Simulation summary

| crystal | symmetry | case | functional | remark | result |
|---|---|---|---|---|---|
| Hf3C2 | R-3m | - | r²SCAN+SOC | doubtful: it includes the strain energy of another functional's geometry | E_form -0.94 eV/atom |
| hexagonal SrNi2Ga9 | #191 | Pb(Ga) defect (2-fold site), on 1 of 18 sublattice sites | r2SCAN | - | c-axis length 3.955 angstrom; relative change in volume per atom 4.812 % |
| tetragonal lanthanum vanadate (001) | #88 | film 14.8 angstroms in thickness | HISS+SOC | - | computed smallest direct gap 5.348 eV |
| monoclinic hafnium disilicide | #15 | In(Hf) defect, on 1 of 10 sublattice sites | r2SCAN | - | cell parameter a 3.675 angstrom; lattice parameter b 14.90 angstrom; c-axis length 3.638 angstrom; average of the 10 shortest interatomic distances from the doping site 2.881 angstrom; relative change in volume per atom 2.594 % |
| hexagonal Hf4C2AsTe | #187 | Zr(Hf) defect (site 1 of 2), on 1 of 16 sublattice sites | r²SCAN+SOC | doubtful: it includes the strain energy of another functional's geometry | ΔE_sub -0.22 eV |
| monoclinic ScInGaN3 | #12 | neutral V(Sc) defect, 24-atom simulation cell, with respect to the elemental phases | HSE06 | doubtful: it includes the strain energy of another functional's geometry | formation energy 9.87 eV |
| orthorhombic perovskite strontium hafnate | #62 | Mn(Hf) defect, on 1 of 8 sublattice sites | WC | doubtful: it includes the strain energy of another functional's geometry | ΔE_sub 5.76 eV |
| Pt12Pd3Ga | P4/mmm | neutral Pt vacancy (site 4 of 5), 32-atom cell | PBEsol | - | average DOS within approximately ±0.4 eV of the Fermi level 1.198 states/eV per atom |